r2SCAN predicts that Pt₂TaZn (space group I4/mmm) (remark: the magnetic order is undecided) has a largest site-resolved magnetic moment of 0.27 μ_B, a magnetisation μ0M of 0.14 T, a spin polarization ratio at the Fermi energy (absolute value) of 6 % and a min(E_non-FM) − EFM of 3.5 meV per magnetic atom.
r2SCAN predicts that Fe₄SiTi₃ (space group P4/mmm) has a crystallographic density Dx of 6.84 g cm⁻³, an energy above the convex hull of competing phases of 83 meV atom⁻¹, a cohesive energy Ec of 5.01 eV per atom and a total DOS at the Fermi energy of 0.05 per eV per atom.
r2SCAN+rVV10 predicts that P₂SrW (space group P31m) has a cell volume per atom of 20.5 Å³ per atom.
r2SCAN predicts that Al₆LiSc (space group Fm-3m) has a crystallographic density Dx of 2.66 g cm⁻³, an energy above the convex hull of competing phases of 12 meV atom⁻¹, a cohesive energy Ec of 3.67 eV per atom and a total DOS at the Fermi energy of 0.32 per eV per atom.
r2SCAN+rVV10 gives CsNaSe (space group P4/nmm) a crystallographic density Dx of 3.96 g cm⁻³, an energy above the convex hull of competing phases of -53 meV atom⁻¹ and a cohesive energy Ec of 2.88 eV per atom.
HSE06+D3 predicts that Br₅Pb₂Tl (space group I4/mcm) has a cell volume per atom of 30.9 Å³ per atom.
r2SCAN predicts that F₆InLu (space group R-3) (remark: without LO-TO splitting) has a top zone-centre optical mode of 609 cm^-1.
r2SCAN+rVV10 predicts that TlCrSnS4 (space group Pm) has a largest site-resolved magnetic moment of 2.75 μ_B, a magnetisation μ0M of 0.00 T and a min(E_non-FM) − EFM of -20 meV per magnetic atom.